First-principles data

Cu4VZr (space group F-43m) by r2SCAN meta-GGA → D_calc 7.86 g/cm3, energy relative to the most stable decomposition products 44 meV/atom, cohesive energy per atom 4.42 eV per atom, electronic DOS g(EF) 0.48 per eV per atom
MnO2 (space group Pbcn) by r2SCAN+U → D_calc 5.28 g/cm3, energy relative to the most stable decomposition products 18 meV/atom; vs experiment: MnO2 (phase not stated): density 5.02 g/cm³
β-MnO5Te2 by r2SCAN+U → bulk elastic modulus 59 GPa
Sc5SiTe5 (space group C2/m) by r2SCAN+rVV10 → D_calc 5.14 g/cm3, energy relative to the most stable decomposition products 33 meV/atom, cohesive energy per atom 4.80 eV per atom, electronic DOS g(EF) 0.27 per eV per atom
Fe3Si2Ti (space group P-3m1) by r2SCAN meta-GGA → G-modulus 171 GPa, Young's modulus 419 GPa
Sn2Zr(21-31) surface (space group P6222) by r2SCAN meta-GGA → γ_surf 1.2 J m⁻²
SiTe3Y (space group P-1) by r2SCAN meta-GGA → G-modulus 10 GPa, Young's modulus 24 GPa
Al4SnTe4 (space group I-4), neutral Al vacancy by r2SCAN+rVV10 → M_tot(with vacancy) − M_tot(pristine) 0.77 Bohr magnetons
GaPtSn (space group F-43m) by r2SCAN meta-GGA → G-modulus 26 GPa, Young's modulus 73 GPa
Au3Li (space group I4/mmm) by r2SCAN meta-GGA → G-modulus 36 GPa, Young's modulus 98 GPa
Rh3Ru2 (space group R-3m) by r2SCAN meta-GGA → formation energy per atom 0.0 eV per atom
O4PtSr2 (space group I41/acd) by r2SCAN meta-GGA → bulk elastic modulus 136 GPa
CN2O2Y2 (space group P-3m1) by r2SCAN+rVV10 → D_calc 4.30 g/cm3, energy relative to the most stable decomposition products -65 meV/atom, cohesive energy per atom 6.97 eV per atom
Zn16Ge16AsN31 (space group P1) by r2SCAN meta-GGA → calculated energy gap 1.7 eV
C2Sc3Zr (space group R-3m) by r2SCAN meta-GGA → G-modulus 61 GPa, Young's modulus 152 GPa
ordered W0.8Mo0.2(1 1 0) surface (space group I4/mmm) by r2SCAN meta-GGA → E_vac − EF 4.8 eV
O8Pb2SrV2 (space group R-3m) by r2SCAN meta-GGA → D_calc 6.50 g/cm3, energy relative to the most stable decomposition products 13 meV/atom, cohesive energy per atom 5.45 eV per atom
S2Si (space group P42/nmc) by r2SCAN meta-GGA → formation energy per atom -0.7 eV per atom; vs experiment: S2Si (Ibam): formation enthalpy -250.6 kJ/mol (298 K)
Cd15PdTe15(0 1 1) surface (space group Pc) by r2SCAN meta-GGA → γ_surf 0.3 J m⁻²
LaCo2B2C (space group I4/mmm), (001) surface by r2SCAN+rVV10 → γ_surf 1.7 J m⁻²
E-type Gd2O7Si2 (space group Pnma) by PBEsol, at the ground state's structure → estimated energy separation from the Ce³⁺ 5d state to the conduction band minimum 0.52 eV
S3Sr2Y (space group P-3m1) by r2SCAN+rVV10 → average volume per atom 25 Å³ per atom
SrMnSiO5 (space group C2/c) by HSE06 hybrid DFT → calculated direct band gap 3.11 eV
Cd2Mg7O9 (space group Immm) by r2SCAN meta-GGA → D_calc 4.86 g/cm3, energy relative to the most stable decomposition products 66 meV/atom, cohesive energy per atom 4.73 eV per atom